Calculated properties

| compound | space group | case | theory | calculated band gap [eV] |
|---|---|---|---|---|
| CTe2 | P42/mnm | - | GW (G0W0 from r2SCAN) | 2.01 |
| BeZn2Se2Te | P3m1 | - | HSE06 | 2.34 |
| niobium monoselenide | P-6m2 | - | LDA | 0.00 |
| ordered TiP0.5Sb0.5 | P6_3/mmc | uniaxial [11-20] strain of -2% | HSE06 | 0.00 |
| YHfNi2 | P4/mmm | on the lattice of YHfIr2 | WC | 0.00 |
| V2GaC | P63/mmc | +1% uniaxial strain along [1-100], other dimensions held | r2SCAN | 0.00 |
| UPdSb2 | P4/nmm | - | PBEsol | 0.00 |
| Mg2ZnHg4Te7 | R3m | - | r2SCAN | 0.23 |